Calculated properties

## TiIr2RhAl4 (R-3m), In substituting for Al (8-fold site), 1 in 16
HSE06 results
remark: not the ground state; doubtful: the cells may be in different spin or electronic states, so their differences needn't come from the stated change
electronic DOS in a window of about ±0.4 eV centered on the Fermi energy: 0.195 states/eV per atom
spin polarization near the Fermi level: 32.84 %
total magnetic moment per cell: 7.424 μB
maximum spin magnetic moment on a single atom: 1.342 μB

## HgInCl (I4/mmm, no. 139), Pb_In, sublattice concentration 1/10
HSE06 results
electronic DOS in a window of about ±0.4 eV centered on the Fermi energy: 0.162 states/eV per atom

## D019 Co3Pt
r2SCAN+rVV10 results
electronic DOS in a window of about ±0.4 eV centered on the Fermi energy: 0.629 states/eV per atom
spin polarization near the Fermi level: -58.79 %
maximum spin magnetic moment on a single atom: 2.015 μB

## TaTi5O12 (C2/m), neutral Ti vacancy (site 1 of 3), 36-atom cell
HSE06 results
remark: doubtful: the run may have ended in a false, metastable or unconverged electronic or spin state
electronic DOS in a window of about ±0.4 eV centered on the Fermi energy: 0.266 states/eV per atom